Calculated properties

* B2 CoGa: r2SCAN square root of the Fermi-surface average of v_F² 5.49 10⁵ m/s, intraband plasma frequency for a-axis polarisation 4.61 eV, plasma energy along the b direction 4.61 eV, c-axis plasma frequency 4.61 eV
* tau-manganese aluminum in P4/mmm: r2SCAN square root of the Fermi-surface average of v_F² 5.04 10⁵ m/s, intraband plasma frequency for a-axis polarisation 3.30 eV, plasma energy along the b direction 3.30 eV, c-axis plasma frequency 5.44 eV
* Gd2LuNi9 in R3m: r2SCAN square root of the Fermi-surface average of v_F² 2.15 10⁵ m/s, intraband plasma frequency for a-axis polarisation 2.50 eV, plasma energy along the b direction 2.50 eV, c-axis plasma frequency 2.24 eV
* fluorite-type copper dialuminide: r2SCAN square root of the Fermi-surface average of v_F² 12.24 10⁵ m/s, intraband plasma frequency for a-axis polarisation 8.20 eV, plasma energy along the b direction 8.20 eV, c-axis plasma frequency 8.20 eV
* Y2FeAl8 intermetallic in P4/mmm: r2SCAN square root of the Fermi-surface average of v_F² 5.25 10⁵ m/s, intraband plasma frequency for a-axis polarisation 3.38 eV, plasma energy along the b direction 3.38 eV, c-axis plasma frequency 3.15 eV
* MnRh5Zn6 intermetallic in Immm: r2SCAN square root of the Fermi-surface average of v_F² 5.62 10⁵ m/s, intraband plasma frequency for a-axis polarisation 4.51 eV, plasma energy along the b direction 3.97 eV, c-axis plasma frequency 4.19 eV
* ErNiAl2 intermetallic in Cmcm: r2SCAN square root of the Fermi-surface average of v_F² 5.27 10⁵ m/s, intraband plasma frequency for a-axis polarisation 4.88 eV, plasma energy along the b direction 3.80 eV, c-axis plasma frequency 3.17 eV
* Y2Cu2Sn intermetallic in Cmmm: r2SCAN square root of the Fermi-surface average of v_F² 4.38 10⁵ m/s, intraband plasma frequency for a-axis polarisation 3.17 eV, plasma energy along the b direction 3.16 eV, c-axis plasma frequency 5.66 eV
* Co2TiGe in Fm-3m: r2SCAN square root of the Fermi-surface average of v_F² 4.57 10⁵ m/s, intraband plasma frequency for a-axis polarisation 2.95 eV, plasma energy along the b direction 2.95 eV, c-axis plasma frequency 2.95 eV
* FeCo7 in Fm-3m: r2SCAN square root of the Fermi-surface average of v_F² 5.97 10⁵ m/s, intraband plasma frequency for a-axis polarisation 7.06 eV, plasma energy along the b direction 7.06 eV, c-axis plasma frequency 7.06 eV
* FeCo4Al3 intermetallic in P4/mmm: r2SCAN square root of the Fermi-surface average of v_F² 5.33 10⁵ m/s, intraband plasma frequency for a-axis polarisation 3.92 eV, plasma energy along the b direction 3.92 eV, c-axis plasma frequency 3.66 eV
* CaTi4Rh5 intermetallic in P4/mmm: r2SCAN square root of the Fermi-surface average of v_F² 2.72 10⁵ m/s, intraband plasma frequency for a-axis polarisation 3.52 eV, plasma energy along the b direction 3.52 eV, c-axis plasma frequency 1.53 eV